DFT results

Task: estimate the GW (G0W0 from PBEsol) result for rutile TiO2 [P42/mnm] (-1% uniaxial strain along [100]).
Answer: calculated minimum direct energy gap 3.370 eV
Experimentally, unstrained TiO2 (rutile, P42/mnm) has a smallest direct gap of 3.2 eV.